First-principles data

When an isolated sheet of Ta2Se5 (space group #59) (1-layer-thick film) is calculated with PBE+D3(BJ), the CBM depth below vacuum is 5.3 eV.
We ran PBE+D3(BJ) on the (100) surface of Al5NP4 (space group Imm2) (3.7 Å film) and found that its CBM depth below vacuum is 3.8 eV.
When the (100) face of AuPS4 (space group #82) (6.6 Å slab) is calculated with r2SCAN, the CBM depth below vacuum is 5.2 eV.
We ran revPBE+D3(BJ) on the (110) face of ordered RbCl0.5I0.5 (space group #123) (8.8 Å slab) and found that its CBM depth below vacuum is 0.8 eV.
We ran PBE+D3(BJ) on an isolated sheet of TiSn2S6 (space group #12) (N = 2 layers) and found that its CBM depth below vacuum is 5.9 eV.
We ran PBEsol+D3(BJ) on the (10-10) face of wurtzite AlN (5.4 Å slab) and found that its CBM depth below vacuum is 3.2 eV. Experiment gives AlN (P63mc) an electron affinity of 1.9 eV.
We ran PBEsol on the (11-20) face of ZnGeN2 (space group #160) (6.4 Å slab) and found that its CBM depth below vacuum is 4.9 eV.
When the (110) face of ThPdSn (space group #216) (14.2 Å slab) is calculated with rev-vdW-DF2, the CBM depth below vacuum is 3.7 eV.
When an isolated sheet of BiSb3S3Te3 is calculated with PBE (remark: doubtful), the CBM depth below vacuum is 4.2 eV.
We ran PBEsol on the (10-10) surface of NaBaBi (space group P-62m) (22.3 Å film) and found that its CBM depth below vacuum is 2.4 eV.
When the (001) face of cristobalite SiO2 (space group #92) (10.3 Å slab) is calculated with HSE06@PBE, the CBM depth below vacuum is 3.6 eV. When SiO2 (amorphous) is measured, the electron affinity is 0.9 eV (300 K, approximate).
When the (11-20) surface of ZrSiC2 (space group P63mc) (6.7 Å film) is calculated with HSE06@PBE, the CBM depth below vacuum is 2.3 eV.
When the (010) face of InAlO3 (space group #9) (9.1 Å slab) is calculated with HSE06 (remark: doubtful: the cells may differ in a second way, such as a distortion that only some of them made, so their differences needn't come from the stated change), the CBM depth below vacuum is 4.1 eV.
When a sheet of MoSeTe (space group P-3m1) (1 layer) is calculated with rev-vdW-DF2 (remark: doubtful), the CBM depth below vacuum is 3.7 eV.
When the (010) surface of Na2PbO2 (space group P212121) (13.5 Å film) is calculated with r2SCAN, the CBM depth below vacuum is 1.6 eV.
When the (100) face of Y2Sc3N5 (space group #12) (19.0 Å slab) is calculated with PBEsol, the CBM depth below vacuum is 2.8 eV.
We ran r2SCAN+D3(BJ) on the (11-20) face of WZ AlAs (4.0 Å slab) and found that its CBM depth below vacuum is 3.6 eV. Experiment gives AlAs (zincblende, F-43m) an electron affinity of 3.51 eV (298 K).
We ran HSE06@PBE on the (11-20) face of InAl2P3 (space group #156) (8.0 Å slab) and found that its CBM depth below vacuum is 3.9 eV.
We ran r2SCAN+D4 on the (001) face of cubic Na3SbSe4 (7.4 Å slab) and found that its CBM depth below vacuum is 4.3 eV.
When the (11-20) face of ordered Cd0.5Hg0.5Te (space group #160) (4.6 Å slab) is calculated with PBEsol, the CBM depth below vacuum is 3.6 eV.
We ran PBEsol on the (010) face of SnO2 (space group #61) (9.7 Å slab) and found that its CBM depth below vacuum is 6.5 eV. Experimentally, SnO2 (P42/mnm) has an electron affinity of 4.9 eV.
When the (100) face of NaInSeTe (space group #12) (12.0 Å slab) is calculated with PBEsol, the CBM depth below vacuum is 4.1 eV.
When a (10-10) slab of Mg2ZnO3 (parent-cubic {211} orientation, thickness of about 10 Å, with replacement of the outermost magnesium by calcium) is calculated with PBE+D3, the CBM depth below vacuum is 2.3 eV.
We ran PBEsol on arsenic replacing tellurium (AsTe) (site 3 of 3) in a sheet of ordered AlTe0.5Se0.5 (As doping level: 11.1%) and found that its CBM depth below vacuum is 5.1 eV.